Simulation summary

At the r2SCAN level, a vacancy of O next to a vacancy of O in monoclinic HfO2 (space group P21/c) (on the O site with 3 Hf neighbours at a mean 2.08 Å and the O site with 3 Hf neighbours at a mean 2.08 Å, net spin 1 μB at charge +3 and 0 μB at charge +2) (remark: the pair isn't bound at some charges; such values missed their lab check) shows a free-to-bound emission linewidth at 0 K (electron capture in charge state +3) of 0.45 eV.